HfSn3O8 (space group Pmmm), +2.25% shear strain between [100] and [001]
functional: PBE
mean distance to the nearest neighbour: 2.085 Å
shortest distance from Hf to its first shell of neighbours: 2.087 Å
longest distance from Hf to its first shell of neighbours: 2.098 Å

InGaS2 (space group P-6m2), in the unit cell of InGaSe2
functional: PBE+D3(BJ)
mean distance to the nearest neighbour: 2.494 Å
mean distance from the S site to its 3 nearest neighbours: 2.494 Å

A15 V3Pt (space group Pm-3n), under biaxial strain of +3% in the (110) plane, other dimensions fixed
functional: PBE
mean distance to the nearest neighbour: 2.511 Å
shortest distance from Pt to its first shell of neighbours: 2.709 Å
longest distance from Pt to its first shell of neighbours: 2.759 Å

spinel ZnCr2S4 (space group Fd-3m), -1.5% uniaxial strain along [001], other dimensions held
functional: PBE
mean distance to the nearest neighbour: 2.355 Å
shortest distance from Cr to its first shell of neighbours: 2.392 Å
longest distance from Cr to its first shell of neighbours: 2.401 Å

Bi3SbS6, sheet
functional: PBEsol
mean distance to the nearest neighbour: 2.707 Å
height between the outermost atoms: 6.575 Å
lattice constant a: 3.953 Å
lattice constant b: 6.870 Å
mean distance from the S site to its first shell of neighbours: 2.818 Å

K2CdZnP2 (space group P-6m2), in the unit cell of K2CdZnAs2
functional: PBEsol
mean distance to the nearest neighbour: 2.861 Å
mean distance from the P site to its 3 nearest neighbours: 2.522 Å

Bi2S3, 2D sheet, in the unit cell of Bi2Se3
functional: PBEsol
mean distance to the nearest neighbour: 2.789 Å
height between the outermost atoms: 6.360 Å
mean distance from the S site to its first shell of neighbours: 2.860 Å

RuTi (space group Pm-3m), on the lattice of RuZr
functional: PBEsol
mean distance to the nearest neighbour: 2.799 Å
mean distance from the Ti site to its 8 nearest neighbours: 2.799 Å

WReSSe3, 2D sheet, strained -1.5% along both in-plane axes
functional: PBEsol
mean distance to the nearest neighbour: 2.436 Å
height between the outermost atoms: 3.480 Å
shortest distance from Re to its first shell of neighbours: 2.354 Å
longest distance from Re to its first shell of neighbours: 2.514 Å

ZnCo3C (space group Pm-3m), in the unit cell of MgCo3C
functional: PBE
mean distance to the nearest neighbour: 2.042 Å
mean distance from the Zn site to its 12 nearest neighbours: 2.667 Å

LiNbO3-type InFeO3 (space group R3c), +2% biaxial strain in the (11-20) plane, other dimensions held
functional: r2SCAN
remark: not the ground state
mean distance to the nearest neighbour: 1.986 Å
shortest distance from O to its first shell of neighbours: 1.941 Å
longest distance from O to its first shell of neighbours: 2.289 Å

HfZrTi2O8 (space group Cm), +1.12% shear strain between [010] and [100]
functional: r2SCAN
mean distance to the nearest neighbour: 1.912 Å
shortest distance from Hf to its first shell of neighbours: 1.939 Å
longest distance from Hf to its first shell of neighbours: 2.242 Å